DFT results

MgSn2Br6 in No. 12 / r2SCAN+rVV10 / volume 29.4 Å³/atom
Y3Co4B4N3 in I4/mmm / r2SCAN / volume 10.8 Å³/atom
BaRhZn2 in R3m / r2SCAN / volume 23.6 Å³/atom
HfZrNiIr in No. 216 / r2SCAN / volume 16.9 Å³/atom
EuCuScS3 in No. 63 / r2SCAN / volume 19.5 Å³/atom
CaOs4Si2 in No. 65 / r2SCAN / volume 15.9 Å³/atom
Y2HfIr4Ge3 in No. 115 / r2SCAN / volume 18.4 Å³/atom
Ag2CuMgF6 in No. 14 / r2SCAN+U / volume 12.1 Å³/atom
Eu2Co3O8 in C2/m / r2SCAN+U / volume 11.4 Å³/atom
URuS3 in No. 62 / r2SCAN / volume 18.3 Å³/atom
Ca2InGaN2 in No. 99 / r2SCAN / volume 17.0 Å³/atom
KTl3(SeO3)2 in P-3m1 / r2SCAN / volume 20.2 Å³/atom
Y2NbPt3Si4 in No. 115 / r2SCAN / volume 17.7 Å³/atom
HfZr2NiRu2Al3 in No. 38 / r2SCAN / volume 16.5 Å³/atom
C14H14CuN8O12 in No. 2 / r2SCAN+rVV10 / volume 9.4 Å³/atom
DyLuCu2O2Se2 in No. 99 / r2SCAN / volume 16.0 Å³/atom
BaBi2 in P21/m / r2SCAN+rVV10 / volume 37.4 Å³/atom
SrScZn4 in No. 191 / r2SCAN / volume 20.8 Å³/atom
Y4AlBi in No. 216 / r2SCAN / volume 29.2 Å³/atom
Pb2CmSbO6 in No. 15 / r2SCAN / volume 15.0 Å³/atom
Li2MnS2 in Ibam / r2SCAN / volume 17.4 Å³/atom
Zr3Co2In2 in No. 65 / r2SCAN / volume 19.0 Å³/atom
ZrV6Ga6 in Immm / r2SCAN / volume 15.6 Å³/atom
Sc2Co3Ge5 in No. 36 / r2SCAN / volume 14.8 Å³/atom